Crystal  Symmetry  System  Method  Result
NiAlGe  F-43m  -  DFT (r2SCAN)  density 6.02 g/cm³; energy above competing phases 30 meV/atom; cohesive energy 4.46 eV/atom; states at Fermi level 0.33 per eV per atom
triclinic Ga14Sr12O33  P1  -  hybrid DFT (HSE06)  calculated least direct gap 3.70 eV; density 4.20 g/cm³; energy above competing phases 15 meV/atom
trigonal MoW2Sc  P3m1  (01-13) slab  DFT (r2SCAN)  surface energy 2.63 J/m2
orthorhombic Sc2Ca2O5  Cmcm  -  PBE0  volume 12.4 Å³/atom